the study of doping limits (r2SCAN, against HSE06's band edges) predicts that Hf₂MgN₄Zn (R3m) has a p-type pinning level E_pin − E_VBM of 1.67 eV, an n-type pinning energy below the CBM of 0.85 eV and a larger of the doping-limit offsets E_C − E_lim(n) and E_lim(p) − E_V of 1.67 eV.